First-principles data

orthorhombic BaBr2 [Pnma] / PET-OMat-S+D3(BJ) (machine-learned potential) / minimum optical phonon frequency ω_min at the Γ point (imaginary modes negative) 28.49 cm-1
CoNiIn₂ [P4/mmm, tetragonal], (001) in-plane biaxial strain of -2.4% / GGA-PBEsol / minimum optical phonon frequency ω_min at the Γ point (imaginary modes negative) 115.2 cm-1
GaAlAsSb [P3m1, trigonal], under +1.8% shear between [11̄00] and [0001] / GGA-PBEsol / minimum optical phonon frequency ω_min at the Γ point (imaginary modes negative) 45.54 cm-1
CuAu-ordered GaInP₂ [P4̄m2, tetragonal], under 1.5 GPa pressure / MACE-MPA-0 (machine-learned potential) / minimum optical phonon frequency ω_min at the Γ point (imaginary modes negative) 77.76 cm-1
GaAlSb₂ [P3m1, trigonal], (101̄0) in-plane biaxial strain of -1.5% / GGA-PBEsol / minimum optical phonon frequency ω_min at the Γ point (imaginary modes negative) 29.71 cm-1
Y3TiO6 [P-62m] / MACE-MPA-0 (machine-learned potential) / minimum optical phonon frequency ω_min at the Γ point (imaginary modes negative) 100.3 cm-1
1T-PtSe₂, (0001) in-plane biaxial strain of -1% / PBE+D3(BJ) / minimum optical phonon frequency ω_min at the Γ point (imaginary modes negative) 162.0 cm-1
ZrRuN₂ [R3̄m, rhombohedral], under +1.2% shear between [0001] and [11̄00] / PET-OMat-S (machine-learned potential) / minimum optical phonon frequency ω_min at the Γ point (imaginary modes negative) 63.57 cm-1
Sc3Ga5BAl3N12 [P31m], -1% biaxial strain in the (10-10) plane / GGA-PBEsol / minimum optical phonon frequency ω_min at the Γ point (imaginary modes negative) 85.18 cm-1
Ca₂LaRuO₆ [R3̄, rhombohedral] / MACE-MPA-0 (machine-learned potential) (remark: not the ground state) / minimum optical phonon frequency ω_min at the Γ point (imaginary modes negative) 120.1 cm-1
Ni₂SSe [P6̄m2, hexagonal], under 4.5 GPa pressure / PET-MAD-S 1.6 (machine-learned potential) / minimum optical phonon frequency ω_min at the Γ point (imaginary modes negative) 108.2 cm-1
HgZnSe₂ [P3m1, trigonal] / MACE-MPA-0 (machine-learned potential) / minimum optical phonon frequency ω_min at the Γ point (imaginary modes negative) 32.06 cm-1
SiGe [Amm2], -1.2% biaxial strain in the (100) plane / PET-MAD-S 1.6 (machine-learned potential) / minimum optical phonon frequency ω_min at the Γ point (imaginary modes negative) 75.39 cm-1
2H-CuScO2 [P63/mmc] / GGA-PBEsol / minimum optical phonon frequency ω_min at the Γ point (imaginary modes negative) 51.95 cm-1 / average ε∞ 6.048 / isotropically averaged refractive index n(λ → ∞) 2.459 / signed birefringence (nε − nω) -0.163
Sn₃SiO₈ [R3̄, rhombohedral] / rigid-ion Morse (force field) / minimum optical phonon frequency ω_min at the Γ point (imaginary modes negative) 110.1 cm-1
InSbS₂ [P6̄m2, hexagonal] / GGA-PBE / minimum optical phonon frequency ω_min at the Γ point (imaginary modes negative) -50.61 cm-1